Calculated properties

When the gas-phase dissociative ionization e⁻ + NbF4(NHMe) → NbF4 + NHMe⁺ (rearranged) + 2 e⁻ is calculated with ωB97M-V//ωB97X-D3(BJ) (remark: not checked against measurements), the thermochemical threshold energy at 0 K is 9.18 eV.
We ran ωB97M-V//ωB97X-D3(BJ) on the gas-phase dissociative electron attachment e⁻ + Mo(EtCp)(CO)2 → Mo(CO)2 + EtCp⁻ (remark: not checked against measurements; a ground state's spin is unsure) and found that its thermochemical threshold energy at 0 K is 2.82 eV.
When the gas-phase ion-pair formation e⁻ + GaCl(NEtMe) → GaCl⁻ + NEtMe⁺ (rearranged) + e⁻ is calculated with CCSD(T)//ωB97X-D3(BJ) (remark: not checked against measurements), the thermochemical threshold energy at 0 K is 5.93 eV.
When the BF(NH3) + F⁻ channel of DEA to gaseous BF2(NH3) is calculated with PBE0-D3(BJ)//ωB97X-D3(BJ) (remark: not checked against measurements; a ligand is only loosely held, with no true bond), the thermochemical threshold energy at 0 K is 2.59 eV.
When the gas-phase dissociative ionization e⁻ + In(NEtMe)2 → In(NEtMe) + NEtMe⁺ (rearranged) + 2 e⁻ is calculated with ωB97M-V//ωB97X-D3(BJ) (remark: not checked against measurements), the thermochemical threshold energy at 0 K is 5.81 eV.
We ran ωB97M-V//ωB97X-D3(BJ) on the gas-phase dissociative electron attachment e⁻ + SiCl(NHMe) → SiCl + NHMe⁻ (remark: not checked against measurements) and found that its thermochemical threshold energy at 0 K is 3.95 eV.
When the gas-phase ion-pair formation e⁻ + SiCl2(OSiMe3) → SiCl(OSiMe3)⁺ + Cl⁻ + e⁻ is calculated with r2SCAN-D4//ωB97X-D3(BJ) (remark: not checked against measurements), the thermochemical threshold energy at 0 K is 7.93 eV.
When the gas-phase dissociative electron attachment e⁻ + BCl3(OMe2) → BCl2(OMe2)⁻ (as loosely held pieces) + Cl is calculated with B2GP-PLYP-D3(BJ)//ωB97X-D3(BJ) (remark: not checked against measurements), the thermochemical threshold energy at 0 K is 2.58 eV.
When the gas-phase dissociative electron attachment e⁻ + ZrCl2(NMe2) → ZrCl2 + NMe2⁻ is calculated with r2SCAN-D4//ωB97X-D3(BJ) (remark: not checked against measurements), the thermochemical threshold energy at 0 K is 3.56 eV.
We ran ωB97M-V//ωB97X-D3(BJ) on the gas-phase dissociative ionization e⁻ + Si2Me6 → SiMe2(SiMe3)⁺ + CH3 + 2 e⁻ (remark: not checked against measurements) and found that its thermochemical threshold energy at 0 K is 9.74 eV.
When the gas-phase dissociative ionization e⁻ + SnH3(iPr) → SnH2(iPr)⁺ + H + 2 e⁻ is calculated with r2SCAN-D4//ωB97X-D3(BJ) (remark: not checked against measurements), the thermochemical threshold energy at 0 K is 10.10 eV.
When the gas-phase dissociative electron attachment e⁻ + SnEt4 → SnEt3⁻ + C2H5 is calculated with B2GP-PLYP-D3(BJ)//ωB97X-D3(BJ) (remark: not checked against measurements), the thermochemical threshold energy at 0 K is 1.13 eV.
When the gas-phase dissociative ionization e⁻ + Ge(tBu)Cl3 → Ge(tBu)Cl2⁺ + Cl + 2 e⁻ is calculated with B2GP-PLYP-D3(BJ)//ωB97X-D3(BJ) (remark: not checked against measurements), the thermochemical threshold energy at 0 K is 11.31 eV.
We ran ωB97M-V//ωB97X-D3(BJ) on the gas-phase dissociative electron attachment e⁻ + SnMe(OH) → Sn(OH) + CH3⁻ (remark: not checked against measurements) and found that its thermochemical threshold energy at 0 K is 2.41 eV.
When the CF2 + F⁻ channel of DEA to gaseous CF3 is calculated with B2GP-PLYP-D3(BJ)//ωB97X-D3(BJ) (remark: not checked against measurements), the thermochemical threshold energy at 0 K is 0.31 eV.
When the gas-phase dissociative electron attachment e⁻ + RhCp(cod) → Rh(cod) + Cp⁻ (cod: 1,5-cyclooctadiene) is calculated with B2GP-PLYP-D3(BJ)//ωB97X-D3(BJ) (remark: not checked against measurements), the thermochemical threshold energy at 0 K is 2.47 eV.
When the gas-phase DI channel e⁻ + OsO2Cl → 2e⁻ + OsO2⁺ + Cl is calculated with r2SCAN-D4//ωB97X-D3(BJ) (remark: not checked against measurements), the thermochemical threshold energy at 0 K is 14.09 eV.
When the electron-induced dipolar dissociation of gaseous RhOBr2 into O⁻ and RhBr2⁺ is calculated with B2GP-PLYP-D3(BJ)//ωB97X-D3(BJ) (remark: not checked against measurements; a ground state's spin is unsure; spin-contaminated), the thermochemical threshold energy at 0 K is 12.33 eV.
When the gas-phase electron-impact ion-pair formation e⁻ + (AlI3)2 → AlI3⁺ + AlI3⁻ + e⁻ is calculated with r2SCAN-D4//ωB97X-D3(BJ) (remark: not checked against measurements), the thermochemical threshold energy at 0 K is 8.30 eV.
When electron-impact ion-pair formation from gas-phase Sr(OH) giving Sr⁺ + OH⁻ is calculated with PBE0-D3(BJ)//ωB97X-D3(BJ) (remark: not checked against measurements), the thermochemical threshold energy at 0 K is 8.12 eV.
We ran r2SCAN-D4//ωB97X-D3(BJ) on the B(AsH3) + H⁻ channel of DEA to gaseous BH(AsH3) (remark: not checked against measurements; a ground state's spin is unsure; a species has a lower, rearranged form; the neutral has a lower form) and found that its thermochemical threshold energy at 0 K is 3.17 eV.
When the electron-induced dipolar dissociation of gaseous TiOF2 into O⁻ and TiF2⁺ is calculated with PBE0-D3(BJ)//ωB97X-D3(BJ) (remark: not checked against measurements), the thermochemical threshold energy at 0 K is 13.01 eV.
When the gas-phase ion-pair formation e⁻ + RuHCl2 → RuCl2⁺ + H⁻ + e⁻ is calculated with CCSD(T)//ωB97X-D3(BJ) (remark: not checked against measurements), the thermochemical threshold energy at 0 K is 11.35 eV.
We ran CCSD(T)//ωB97X-D3(BJ) on the SnHCl⁺ (rearranged) + Cl + 2e⁻ channel in the electron ionization of gas-phase SnHCl2 (remark: not checked against measurements) and found that its thermochemical threshold energy at 0 K is 10.93 eV.
We ran r2SCAN-D4//ωB97X-D3(BJ) on the gas-phase electron-impact dissociative ionization Nb(SH) + e⁻ → SH⁺ + Nb + 2e⁻ (remark: not checked against measurements) and found that its thermochemical threshold energy at 0 K is 13.92 eV.
We ran CCSD(T)//ωB97X-D3(BJ) on the gas-phase dissociative ionization e⁻ + P(vinyl)3 → P(vinyl)2 + C2H3⁺ + 2 e⁻ (remark: not checked against measurements) and found that its thermochemical threshold energy at 0 K is 11.79 eV.
We ran PBE0-D3(BJ)//ωB97X-D3(BJ) on the gas-phase dissociative ionization e⁻ + Ta(NtBu)(NEt2)3 → Ta(NtBu)(NEt2)2⁺ (rearranged) + NEt2 + 2 e⁻ (remark: not checked against measurements) and found that its thermochemical threshold energy at 0 K is 9.36 eV.
When S⁻ formation from gas-phase PS by electron attachment with loss of atomic P is calculated with PBE0-D3(BJ)//ωB97X-D3(BJ) (remark: not checked against measurements), the thermochemical threshold energy at 0 K is 2.42 eV.
We ran CCSD(T)//ωB97X-D3(BJ) on the gas-phase ion-pair formation e⁻ + SiF3(SMe) → SiF3⁻ + SMe⁺ + e⁻ (remark: not checked against measurements) and found that its thermochemical threshold energy at 0 K is 10.86 eV.
We ran ωB97M-V//ωB97X-D3(BJ) on the CF3OCH2 + H⁻ channel of DEA to gaseous CF3OCH3 (parent molecule: methyl trifluoromethyl ether) (remark: not checked against measurements) and found that its thermochemical threshold energy at 0 K is 3.50 eV.
When dissociative electron capture by gaseous AsO2F to give AsO2⁻ and atomic fluorine is calculated with ωB97M-V//ωB97X-D3(BJ) (remark: not checked against measurements), the thermochemical threshold energy at 0 K is 0.25 eV.
We ran ωB97M-V//ωB97X-D3(BJ) on the electron-induced dipolar dissociation of gaseous InF2Cl into F⁻ and InFCl⁺ (remark: not checked against measurements) and found that its thermochemical threshold energy at 0 K is 9.59 eV.